Simulation summary

Formula	Symmetry	System	Theory	Remark	Result
hafnium zirconate	No. 7	Cu on the Hf site, net spin 2 μB at charge -1 and 1 μB at charge -2	r²SCAN	the host also self-traps holes; such barriers missed their lab check, and real ones can be far lower	nonradiative hole capture barrier in the Marcus approximation, charge state -2 before capture 0.05 eV
EtI adsorbed on W(110), with half a layer of O in threefold hollows (2×1)	-	coverage 0.88 per nm², intact	r²SCAN+rVV10	-	slab deformation energy 0.13 eV; molecular deformation energy on adsorption 0.03 eV; interaction energy of adsorbate and substrate frozen in their adsorbed geometries -1.11 eV; non-local dispersion part of the adsorption energy -0.48 eV
a free-standing (111) film of 5 cation layers cut from cubic P-43m HfO2	-	at -4.5% biaxial strain, bare, held to its symmetry	r²SCAN on r²SCAN+rVV10 geometries	not checked against measurements; keeps its phase only while its symmetry is held	surface formation energy (mean of both faces, relative to the equally strained crystal) 0.81 J/m2; total energy minus that of the strain-free bulk P21/c structure 491.1 meV per cation; vacuum level on the side the polarization points toward minus that on the opposite side 0.37 eV
bare (0001) surface of α-Al$_{2}$O$_{3}$	-	Ge atom (in Cl3Ge; bonded to 3 Cl, and to O of the surface) of reacted GeCl4 (split into Cl3Ge (on Al and O) and Cl (on Al)), coverage 0.73 per nm²	r²SCAN+rVV10	other products may be lower	shortest Ge–Cl bond length 2.08 Å; longest Ge–Cl bond length 2.23 Å; distance from adsorbate Ge to the bonded surface O atom 1.76 Å; height above the topmost non-hydrogen atom of the adsorbate-free surface 1.9 Å
clean RuAl(110)	-	N atom (bonded to H and 2 C, and to Ru of the surface) of intact adsorbed HNMe2, coverage 1.00 per nm²	PBEsol ΔSCF on r²SCAN+rVV10 geometries	its lab check passed, but had no case like this	N 1s core-level binding energy (CLBE, Fermi-level reference, aligned to one measured peak) 400.14 eV
amorphous indium gallium zinc oxide with an atomic ratio of In:Ga:Zn = 2:1:2	-	In atom (bonded to 5 O; 2.65 Å from the defect) at interstitial H (charge +1; as a hydroxyl; nearest metals In at 2.5 Å, In at 2.7 Å, In at 2.8 Å, Zn at 2.8 Å and In at 2.9 Å)	r²SCAN	not checked against measurements; a learned potential made the glass; includes a lasting rearrangement of the glass; without the cell's charged background, about 0.2 eV higher per unit of positive charge; with the core hole its sign may differ	initial-state contribution to the In 1s binding energy shift from the average over In atoms in the defect-free film 0.43 eV; initial-state In 1s core-level binding energy shift relative to the same atom in the defect-free structure 0.16 eV
neutral F atom interacting with a neutral K atom in vacuum	-	lowest electronic state found, relative to the separate atoms	scalar-relativistic ωB97M-V	not checked against measurements	E$_{int}$ at R = 0.9 Å 50.36 eV; E$_{int}$ at R = 1 Å 31.47 eV; E$_{int}$ at R = 1.1 Å 20.23 eV; E$_{int}$ at R = 1.2 Å 12.85 eV; E$_{int}$ at R = 1.3 Å 7.465 eV; E$_{int}$ at R = 1.4 Å 3.395 eV
amorphous indium gallium zinc oxide with an atomic ratio of In:Ga:Zn = 1:4:1	-	Zn atom (bonded to 4 O; to 5 O without the defect; 3.24 Å from the defect) at interstitial H (charge -1; as H on metal; nearest metals Ga at 1.6 Å, Ga at 2.9 Å, Ga at 3.1 Å, In at 3.2 Å and In at 3.2 Å)	HSE06 on r²SCAN geometries	such values missed their lab check; a learned potential made the glass; usually not the lowest form at this charge; includes a lasting rearrangement of the glass	C_Q(⁶⁷Zn) 16.9 MHz
titanium(IV) carbide	No. 225	shear displacement of 1/2[1-10] across the (111) slip plane	RPBE on r²SCAN geometries	not checked against measurements	unstable stacking fault energy γ$_{usf}$ with relaxation only normal to the slip plane 3470 mJ/m²
zinc-blende carborundum	-	Pt on the C site, neutral, 1e20 defects/cm³	PBEsol (partly with r²SCAN force constants) + T-matrix and Boltzmann transport	the same calculation in r2SCAN missed its lab check; from a small supercell, whose images affect the defect strongly	average phonon-defect scattering rate at 2 THz due to the mass difference only 5.7 ns⁻¹; average phonon-defect scattering rate at 3 THz due to the mass difference only 96 ns⁻¹; average phonon-defect scattering rate at 4 THz due to the mass difference only 820 ns⁻¹; average phonon-defect scattering rate at 6 THz due to the mass difference only 110 ns⁻¹; average phonon-defect scattering rate at 8 THz due to the mass difference only 65 ns⁻¹; average phonon-defect scattering rate at 12 THz due to the mass difference only 95 ns⁻¹
pristine aluminum (111) substrate	-	O atom (bonded to 2 H, and to Al of the surface) of intact adsorbed H2O, coverage 0.91 per nm²	PBEsol ΔSCF on r²SCAN+rVV10 geometries	its lab check passed, but had no case like this	O 1s core-level binding energy (CLBE, Fermi-level reference, aligned to one measured peak) 534.13 eV
InGaZnO$_{4}$ quenched into the amorphous state at 270 K ps⁻¹	-	O atom (bonded to 2 In, 1 Ga and 1 Zn; 3.56 Å from the defect) at interstitial H (charge -1; as H on metal; nearest metals Ga at 1.7 Å, Ga at 1.8 Å, Ga at 2.5 Å, In at 2.8 Å and Ga at 3.2 Å)	LAK on r²SCAN geometries	such values missed their lab check; a learned potential made the glass; usually not the lowest form at this charge; includes a lasting rearrangement of the glass	¹⁷O quadrupole coupling C_Q (eQV_zz/h) -3.26 MHz
half-monolayer (2×1) phase of O in triply coordinated sites on Mo(110)	-	Ga atom (in C2H6Ga; bonded to 2 C, and to 2 O of the surface) of reacted GaMe3 (split into C2H6Ga (on O) and CH3 (on Mo)), coverage 0.89 per nm²	PBEsol ΔSCF on r²SCAN+rVV10 geometries	not checked against measurements; other products may be lower	core-level Ga 2p3/2 binding-energy shift (relative to Ga bonded to 3 C in gaseous GaMe3, after adding the adsorbate-free surface's work function) -0.62 eV
amorphous indium gallium zinc oxide with an atomic ratio of In:Ga:Zn = 5:1:6	-	O atom (bonded to 2 In and 1 Zn at 1.92 to 2.10 Å), defect-free, quenched sample 2	r²SCAN with semicore states	such values missed their lab check; a learned potential made the glass; the sign means little, as η is near 1	¹⁷O quadrupole coupling C_Q (eQV_zz/h) 4.09 MHz
C15b Be$_{5}$Au	-	r2SCAN structure	GGA-PBEsol	-	specific Sharvin conductance, (001) plane 0.572 ×10¹⁵ S/m²; specific Sharvin conductance, (110) plane 0.559 ×10¹⁵ S/m²; specific Sharvin conductance, (111) plane 0.556 ×10¹⁵ S/m²
amorphous indium gallium zinc oxide with an atomic ratio of In:Ga:Zn = 1:3:2	-	O atom (bonded to 2 Ga and 1 Zn; 3.98 Å from the defect) at an O vacancy holding two H (charge +2; as one H on metal and a hydroxyl; the missing O was bonded to 2 In, 1 Ga and 1 Zn; nearest metals Ga at 1.7 Å, In at 2.2 Å, Zn at 2.6 Å, In at 2.7 Å and Ga at 3.7 Å)	HSE06 on r²SCAN geometries	such values missed their lab check; a learned potential made the glass	¹⁷O quadrupole coupling C_Q (eQV_zz/h) 4.68 MHz